* barium strontium molybdenum oxide (BaSr₄Mo₅O₁₅) (space group #123): DFT-HSE06 calculated bandgap 0.00 eV
* palladium iridium fluoride (PdIrF₆) (space group #163): DFT-r2SCAN stiffness coefficient c11 69.2 GPa, stiffness coefficient c12 35.3 GPa, stiffness coefficient c13 44.2 GPa, stiffness coefficient c33 83.7 GPa, stiffness coefficient c44 36.3 GPa, stiffness coefficient c15 -3.9 GPa
* C2HK5N4 (space group P4/ncc): r²SCAN+rVV10 hull distance 0.0 meV/atom, atomisation energy per atom 4.05 eV atom⁻¹, calculated density 2.09 g cm⁻³
* calcium cobalt iridium phosphide (CaCoIrP₂) (space group #119): DFT-r2SCAN maximum sphere-projected spin moment 1.14 μB
* intermetallic MgRhBi (space group #216): DFT-r2SCAN average Mg Bader charge 1.57 e, average Rh Bader charge -1.42 e, average Bi Bader charge -0.15 e
* barium silver indium telluride (BaAgInTe₃) (space group #11): r²SCAN+rVV10 rate of change of the band gap with pressure 49.5 meV/GPa, calculated derivative of the band gap with respect to ln V -1.57 eV, calculated hydrostatic deformation potential of the lowest direct gap (dE/d ln V) -1.57 eV, bulk modulus 31.8 GPa
* intermetallic La₂Ru₂GaSn (space group #8), Mössbauer signal from 99Ru nuclei: DFT-r2SCAN mean isomer shift δ with respect to metallic ruthenium -0.35 mm/s
* intermetallic Y₃NiRh₂ (space group #123): DFT-r2SCAN R at λ = 450 nm 37 %, R at λ = 550 nm 41 %, R at λ = 633 nm 52 %, R at λ = 650 nm 54 %